First-principles data

ωB97M-V/C-PCM//B3LYP-D4 predicts that the cleavage of the Si–O bond by aqueous H2PO4⁻ in the SiF3-OSi(OH)3 cluster model of SiO2 (associative pathway, 3 additional explicit waters, etchant concentration 1 mol/L) (remark: this method missed its lab check; the change with temperature is unreliable) has a log10 of the Eyring rate constant per bond (s⁻¹) at 80 °C and 1 M etchant of 6.5 and a log10 of the Eyring rate constant per bond (s⁻¹) at 160 °C and 1 M etchant of 7.4. PBE0-D3(BJ)/SMD//B3LYP-D4 gives HF attack on Si(OH)3-CH2SiH3 (a cluster representing SiC or SiCO) in water leading to Si–C cleavage (reactants plus 4 explicit H2O, etchant conc. 1 M, dissociative mechanism) (remark: this method missed its lab check; the change with temperature is unreliable) a log10 of the Eyring rate constant per bond (s⁻¹) at 80 °C and 1 M etchant of -11.2. DLPNO-CCSD(T)/CBS//B3LYP-D4 plus ωB97M-V/SMD solvation gives the aqueous-phase scission of the Si-C linkage by OH⁻ in the Si(OSiH3)(OH)2-CH3 cluster representing an organosilicate low-κ dielectric (associative pathway, 3 additional explicit waters, etchant concentration 1 mol/L) (remark: this method missed its lab check; the change with temperature is unreliable; B3LYP-D4 and ωB97M-V disagree, so the saddle may be misplaced) a log10 of the Eyring rate constant per bond (s⁻¹) at 80 °C and 1 M etchant of -7.0. DLPNO-CCSD(T)/CBS//B3LYP-D4 plus ωB97M-V/SMD solvation gives the cleavage of the silicon–chlorine bond by aqueous F⁻ on a halogen-etched silicon surface modeled as a Si(SiH3)3–Cl cluster (1 further explicit water, etchant at 1 mol/L, associative path) (remark: this method missed its lab check; the change with temperature is unreliable; rough, as its top isn't a saddle; with so few waters the separated reactants lie too high, so the etchant seems too reactive) a log10 of the Eyring rate constant per bond (s⁻¹) at 80 °C and 1 M etchant of 7.4. r²SCAN-D4/SMD//B3LYP-D4 predicts that Si–Si bond oxidation by H2O2 in water (Si(GeH3)2(OH)-SiH3 cluster model of SiGe) (microsolvated by 3 additional H2O, c(etchant) = 1 mol/L, oxidation in multiple steps) (remark: this method missed its lab check; the change with temperature is unreliable) has a log10 of the Eyring rate constant per bond (s⁻¹) at 80 °C and 1 M etchant of 1.7. LC-ωPBE-D3(BJ)/SMD//B3LYP-D4 gives the Si-C bond-breaking step in wet etching of low-k OSG (modeled by the SiF3-CH3 cluster) by aqueous F⁻ (associative pathway, 3 additional explicit waters, etchant concentration 1 mol/L) (remark: this method missed its lab check; the change with temperature is unreliable) a log10 of the Eyring rate constant per bond (s⁻¹) at 80 °C and 1 M etchant of -8.0. ωB97M-V/C-PCM//B3LYP-D4 predicts that the aqueous cleavage of the Si-O bond of SiF-O at a corner of the cube Si8O12, whose other corners bear H (a cluster model of SiO2) by water (+3 explicit H2O, pure H2O, associative) (remark: this method missed its lab check; the change with temperature is unreliable) has a log10 of the per-bond transition state theory rate in s⁻¹ at 80 °C in pure H2O of 1.4 and a log10 of the per-bond transition state theory rate in s⁻¹ at 160 °C in pure H2O of 1.9. LC-ωPBE-D3(BJ)/SMD//B3LYP-D4 predicts that the aqueous cleavage of the Ge-N bond of Ge(OH)3-NHGe(OH)3 (a cluster model of the oxidised surface of a nitride of Ge) by HF (3 further explicit waters, etchant at 1 mol/L, associative path) (remark: this method missed its lab check; the change with temperature is unreliable) has a log10 of the Eyring rate constant per bond (s⁻¹) at 80 °C and 1 M etchant of 6.7. ωB97M-V/C-PCM//B3LYP-D4 gives low-k OSG hydrolysis in water with H3PO4 assisting (cluster Si(OSiH3)2(CH3)-OSiH3, Si-O bond broken) (associative pathway, 3 additional explicit waters, etchant concentration 1 mol/L) (remark: this method missed its lab check; the change with temperature is unreliable) a log10 of the Eyring rate constant per bond (s⁻¹) at 80 °C and 1 M etchant of -6.3 and a log10 of the Eyring rate constant per bond (s⁻¹) at 160 °C and 1 M etchant of -4.7. ωB97M-V/C-PCM//B3LYP-D4 predicts that the aqueous cleavage of the Ga-O bond of Ga(OH)2(H2O)-OGa(OH)2(H2O) (a cluster model of Ga2O3) by HF (3 further explicit waters, etchant at 1 mol/L, a path on which the metal first binds the new group) (remark: this method missed its lab check; the change with temperature is unreliable; the metal has fewer neighbors than in many solids, so may react far more easily than its film; the metal may hold too few waters; ωB97M-V's barriers on metals are below measured ones; forms with a further bridge, which can be much lower, were left out) has a log10 of the Eyring rate constant per bond (s⁻¹) at 80 °C and 1 M etchant of 7.4. r²SCAN-D4/SMD//B3LYP-D4 predicts that the breaking of the silicon–silicon bond in Si(GeH3)(SiH3)(OH)-SiH3 (a molecular model of SiGe) by reaction with liquid water (in neat water with 3 additional explicit waters, direct route without adduct formation) (remark: this method missed its lab check; the change with temperature is unreliable) has a log10 of the per-bond transition state theory rate in s⁻¹ at 80 °C in pure H2O of -4.4 and a log10 of the per-bond transition state theory rate in s⁻¹ at 160 °C in pure H2O of -2.8. r²SCAN-D4/SMD//B3LYP-D4 gives the cleavage of the Ge-O bond in the Ge model cluster GeH(GeH3)2-OH by aqueous HCl (extra explicit H2O: 3, etchant: 1 mol/L, preassociated, mechanism: associative) (remark: this method missed its lab check; the change with temperature is unreliable) a log10 of the Eyring rate constant per bond (s⁻¹) at 80 °C and 1 M preassociated etchant of 8.2. ωB97M-V/C-PCM//B3LYP-D4 predicts that the aqueous cleavage of the Si-O bond of Si(OSiH3)2F-OSiH3 (a cluster model of SiO2) by H3PO4 (3 further explicit waters, etchant at 1 mol/L, associative path) (remark: this method missed its lab check; the change with temperature is unreliable) has a log10 of the Eyring rate constant per bond (s⁻¹) at 80 °C and 1 M etchant of 1.7 and a log10 of the Eyring rate constant per bond (s⁻¹) at 160 °C and 1 M etchant of 1.6. PBE0-D3(BJ)/SMD//B3LYP-D4 predicts that the aqueous cleavage of the Si-N bond of Si(OH)3-N(SiH3)2 (a cluster model of silicon nitride) by H2PO4⁻ (3 further explicit waters, etchant at 1 mol/L, associative path) (remark: this method missed its lab check; the change with temperature is unreliable; ωB97M-V's Si-N barriers are far below those from measured etch rates) has a log10 of the Eyring rate constant per bond (s⁻¹) at 80 °C and 1 M etchant of 1.9 and a log10 of the Eyring rate constant per bond (s⁻¹) at 160 °C and 1 M etchant of 1.9. ωB97M-V/C-PCM//B3LYP-D4 gives the aqueous reaction in which H3PO4 breaks the Ge-Ge bond of the Ge model cluster Ge(GeH3)(OH)2-GeH3 (associative pathway, 3 additional explicit waters, etchant concentration 1 mol/L) (remark: this method missed its lab check; the change with temperature is unreliable; ωB97M-V's barriers for Ge and SiGe are far above those from measured etch rates) a log10 of the Eyring rate constant per bond (s⁻¹) at 80 °C and 1 M etchant of -10.4 and a log10 of the Eyring rate constant per bond (s⁻¹) at 160 °C and 1 M etchant of -8.3. r²SCAN-D4/SMD//B3LYP-D4 gives the cleavage of the Ga–N bond by aqueous H2PO4⁻ in the Ga(OH)2(H2O)-NHGa(OH)2(H2O) cluster model of GaN (extra explicit waters: 3, etchant: 1 M, path: new group binds to the metal first) (remark: this method missed its lab check; the change with temperature is unreliable; the metal has fewer neighbors than in many solids, so may react far more easily than its film; the metal may hold too few waters; ωB97M-V's barriers on metals are below measured ones; forms with a further bridge, which can be much lower, were left out) a log10 of the Eyring rate constant per bond (s⁻¹) at 80 °C and 1 M etchant of 4.5 and a log10 of the Eyring rate constant per bond (s⁻¹) at 160 °C and 1 M etchant of 5.9. ωB97M-V/C-PCM//B3LYP-D4 predicts that the aqueous cleavage of the Si-N bond of Si(OH)3-NHSiH3 (a cluster model of silicon nitride) by water (helped by NH3) (3 further explicit waters, etchant at 1 mol/L, associative path) (remark: this method missed its lab check; the change with temperature is unreliable; ωB97M-V's Si-N barriers are far below those from measured etch rates) has a log10 of the Eyring rate constant per bond (s⁻¹) at 80 °C and 1 M etchant of 0.9. ωB97M-V/C-PCM//B3LYP-D4 predicts that the aqueous cleavage of the Si-N bond of Si(OH)3-N(SiH3)2 (a cluster model of silicon nitride) by water (helped by H2PO4⁻) (3 further explicit waters, etchant at 1 mol/L, associative path) (remark: this method missed its lab check; the change with temperature is unreliable; ωB97M-V's Si-N barriers are far below those from measured etch rates) has a log10 of the Eyring rate constant per bond (s⁻¹) at 80 °C and 1 M etchant of -0.9 and a log10 of the Eyring rate constant per bond (s⁻¹) at 160 °C and 1 M etchant of -0.3. ωB97M-V/C-PCM//B3LYP-D4 predicts that the Hf-O hydrolysis step in acidic wet etching of HfO2 (modeled by the Hf(OH)3-OHf(OH)3 cluster) with aqueous H3O⁺ (explicit solvation by 3 extra waters, 1 molar etchant, hydrolytic mechanism) (remark: this method missed its lab check; the change with temperature is unreliable; the metal has fewer neighbors than in many solids, so may react far more easily than its film; the metal may hold too few waters; ωB97M-V's barriers on metals are below measured ones; forms with a further bridge, which can be much lower, were left out) has a log10 of the Eyring rate constant per bond (s⁻¹) at 80 °C and 1 M etchant of 0.5 and a log10 of the Eyring rate constant per bond (s⁻¹) at 160 °C and 1 M etchant of 2.5. ωB97M-V/C-PCM//B3LYP-D4 gives the aqueous-phase reaction of HF, aided by H3O⁺, with the silicon nitride model compound Si(NHSiH3)2F-NHSiH3 to break the Si–N bond (extra explicit H2O: 3, etchant: 1 mol/L, preassociated, mechanism: associative) (remark: this method missed its lab check; the change with temperature is unreliable; ωB97M-V's Si-N barriers are far below those from measured etch rates) a log10 of the Eyring rate constant per bond (s⁻¹) at 80 °C and 1 M preassociated etchant of 6.9. LC-ωPBE-D3(BJ)/SMD//B3LYP-D4 gives the aqueous cleavage of the Si-O bond of Si(OH)2-O in the ring Si(OH)2O(Si(OH)2O)3 (a cluster model of SiO2) by OH⁻ (3 further explicit waters, etchant at 1 mol/L, associative path) (remark: this method missed its lab check; the change with temperature is unreliable) a log10 of the Eyring rate constant per bond (s⁻¹) at 80 °C and 1 M etchant of 4.3. PBE0-D3(BJ)/SMD//B3LYP-D4 predicts that Si(SiH3)(OH)2-H + HF (Si-H cleavage in water, Si cluster model) (associative pathway, 3 additional explicit waters, etchant concentration 1 mol/L) (remark: this method missed its lab check; the change with temperature is unreliable) has a log10 of the Eyring rate constant per bond (s⁻¹) at 80 °C and 1 M etchant of 3.1. PBE0-D3(BJ)/SMD//B3LYP-D4 gives the cleavage of the Ti–O bond by aqueous OH⁻ in the TiF3-OTi(OH)3 cluster model of TiO2 (explicit solvation by 3 extra waters, 1 molar etchant, hydrolytic mechanism) (remark: this method missed its lab check; the change with temperature is unreliable; the metal has fewer neighbors than in many solids, so may react far more easily than its film; the metal may hold too few waters; ωB97M-V's barriers on metals are below measured ones; forms with a further bridge, which can be much lower, were left out) a log10 of the Eyring rate constant per bond (s⁻¹) at 80 °C and 1 M etchant of 6.8. LC-ωPBE-D3(BJ)/SMD//B3LYP-D4 predicts that aqueous H2O2/F⁻ oxidation of the Si-Ge bond in a Si(GeH3)(OH)2-GeH3 cluster representing SiGe (3 additional explicit water molecules, 1 M preassociated etchant, stepwise oxidation) (remark: this method missed its lab check; the change with temperature is unreliable; ωB97M-V's barriers for Ge and SiGe are far above those from measured etch rates) has a log10 of the Eyring rate constant per bond (s⁻¹) at 80 °C and 1 M preassociated etchant of -2.0. LC-ωPBE-D3(BJ)/SMD//B3LYP-D4 predicts that the aqueous oxidation of the In-P bond of In(OH)2(H2O)-PH2 (a cluster model of InP) by H2O2 with H3O⁺ (3 further explicit waters, etchant at 1 mol/L, its parts already together, multistep oxidation) (remark: this method missed its lab check; the change with temperature is unreliable; the metal has fewer neighbors than in many solids, so may react far more easily than its film; the metal may hold too few waters; ωB97M-V's barriers on metals are below measured ones) has a log10 of the Eyring rate constant per bond (s⁻¹) at 80 °C and 1 M preassociated etchant of -6.1. PBE0-D3(BJ)/SMD//B3LYP-D4 predicts that the aqueous cleavage of the Ga-As bond of Ga(OH)2(H2O)-AsH2 (a cluster model of GaAs) by water (1 further explicit water, in pure water, hydrolysis) (remark: this method missed its lab check; the change with temperature is unreliable; the metal has fewer neighbors than in many solids, so may react far more easily than its film; the metal may hold too few waters; ωB97M-V's barriers on metals are below measured ones) has a log10 of the per-bond transition state theory rate in s⁻¹ at 80 °C in pure H2O of 1.8 and a log10 of the per-bond transition state theory rate in s⁻¹ at 160 °C in pure H2O of 2.4. r²SCAN-D4/SMD//B3LYP-D4 predicts that the aqueous GaCl2(H2O)-PH2 + HF reaction (Ga–P cleavage, GaP cluster model) (extra explicit waters: 3, etchant: 1 M, path: new group binds to the metal first) (remark: this method missed its lab check; the change with temperature is unreliable; the metal has fewer neighbors than in many solids, so may react far more easily than its film; the metal may hold too few waters; ωB97M-V's barriers on metals are below measured ones) has a log10 of the Eyring rate constant per bond (s⁻¹) at 80 °C and 1 M etchant of 7.6. PBE0-D3(BJ)/SMD//B3LYP-D4 predicts that the breaking of the silicon-silicon bond in Si(SiH3)(OH)2-SiH3 (a molecular model of silicon) by liquid water (in neat water with 3 additional explicit waters, direct route without adduct formation) (remark: this method missed its lab check; the change with temperature is unreliable) has a log10 of the per-bond transition state theory rate in s⁻¹ at 80 °C in pure H2O of -0.8 and a log10 of the per-bond transition state theory rate in s⁻¹ at 160 °C in pure H2O of 0.1. PBE0-D3(BJ)/SMD//B3LYP-D4 gives the cleavage of the Si–O bond by aqueous OH⁻ in the Si(OH)2F-OSi(OH)3 cluster model of SiO2 (associative pathway, 4 additional explicit waters, etchant concentration 1 mol/L) (remark: this method missed its lab check; the change with temperature is unreliable) a log10 of the Eyring rate constant per bond (s⁻¹) at 80 °C and 1 M etchant of 6.7. r²SCAN-D4/SMD//B3LYP-D4 gives the aqueous cleavage of the Si-F bond of SiH3-F by OH⁻ (3 further explicit waters, etchant at 1 mol/L, associative path) (remark: this method missed its lab check; the change with temperature is unreliable; rough, as its top isn't a saddle) a log10 of the Eyring rate constant per bond (s⁻¹) at 80 °C and 1 M etchant of 7.5. DLPNO-CCSD(T)/CBS//B3LYP-D4 plus ωB97M-V/SMD solvation gives acidic Si–C hydrolysis (cluster: SiF3-CH3, model for: low-k SiCOH, etchant: aq. H3O⁺) (associative pathway, 4 additional explicit waters, etchant concentration 1 mol/L) (remark: this method missed its lab check; the change with temperature is unreliable; probably too high, as the hydronium must stay beside the bond) a log10 of the Eyring rate constant per bond (s⁻¹) at 80 °C and 1 M etchant of -15.9 and a log10 of the Eyring rate constant per bond (s⁻¹) at 160 °C and 1 M etchant of -12.5. LC-ωPBE-D3(BJ)/SMD//B3LYP-D4 predicts that the breaking of the silicon-silicon bond in Si(SiH3)(OH)F-SiH3 (a molecular model of silicon) by liquid water (+3 explicit H2O, pure H2O, associative) (remark: this method missed its lab check; the change with temperature is unreliable) has a log10 of the per-bond transition state theory rate in s⁻¹ at 80 °C in pure H2O of -2.5 and a log10 of the per-bond transition state theory rate in s⁻¹ at 160 °C in pure H2O of -1.3.